First-principles data

| compound | case | functional | remark | result |
|---|---|---|---|---|
| aminated monoclinic HfO2(001), with 3.8 bridging NH2 and 3.8 bridging OH per nm² | band of the O-H stretch of hydrogen-bonded OH bonded to two Hf (the higher in wavenumber of 2 such; one mode per cell) at the reacting site after the step N-H* + HfCl4 → N-HfCl3* + HCl, 1.1 nm² cell | PBEsol | not checked against measurements; the product may have lower forms; rough, from few k-points | infrared intensity (per cell, summed over both in-plane directions) 3100 km/mol |
| otherwise H-passivated Si(110) surface | reaction GeCl4(g) → GeCl3* + Cl* (dissociative adsorption) at two top atoms that face each other across a trough (bare Si and bare Si), 1.25 nm² cell | RPBE//r2SCAN+rVV10 | r2SCAN+rVV10 missed its lab check on barriers | activation barrier (from the adsorbed state) 0.04 eV; transition-state energy (relative to the separated reactants) 0.25 eV; reverse barrier 2.17 eV; overall barrier (largest rise from any state to a later one) 0.25 eV |